Crystal, Symmetry, Functional, Result
barium titanium sulfide (Ba3TiS5), I4/mcm, r2SCAN+rVV10, distance to the next valence band 0.13 eV
ScHf2CuAu2Zn3, Amm2, DFT (r2SCAN), "electrons per atom (filled shells, Au 5d) 9.5; band centre from the Fermi level (filled shells, Au 5d) -5.77 eV; electrons per atom (filled shells, Zn 3d) 9.9; band centre from the Fermi level (filled shells, Zn 3d) -7.27 eV"
intermetallic La3Rh2Pt7, R-3m, DFT (r2SCAN), elastic constant (C11) 262 GPa; elastic constant (C12) 140 GPa; elastic constant (C13) 114 GPa; elastic constant (C33) 267 GPa; elastic constant (C44) 45.4 GPa; elastic constant (C14) 15.5 GPa
cesium thallium antimonide (Cs2TlSb), Imm2, r2SCAN+rVV10, distance to the next valence band 0.35 eV
orthorhombic Cu8SiS6, -, DFT (r2SCAN), "electrons per atom (filled shells, Cu 3d) 9.8; band centre from the valence band top (filled shells, Cu 3d) -2.27 eV; electrons per atom (filled shells, Si 3p) 2.2; electrons per atom (filled shells, S 3p) 4.9; band centre from the valence band top (filled shells, S 3p) -4.72 eV"
thallium dysprosium erbium telluride (Tl3Dy2ErTe6), C2/m, r2SCAN+rVV10, hole mass (normal to the ab plane) 0.15 m_e; hole mass (along a) 0.27 m_e; hole mass (along b) 0.27 m_e
Ca2Pt3Si, R-3m, DFT (r2SCAN), "electrons per atom (filled shells, Pt 5d) 9.2; band centre from the Fermi level (filled shells, Pt 5d) -3.76 eV; electrons per atom (filled shells, Si 3p) 3.2; band centre from the Fermi level (filled shells, Si 3p) -4.14 eV"
magnesium iron indium oxide (MgFeInO4), Imma, r2SCAN+U, field gradient Vzz (In) -2.28 ×10²¹ V/m²; field gradient's asymmetry (In) 0.33; quadrupole coupling size (In) 42.7 MHz; highest NQR line (In) 7.05 MHz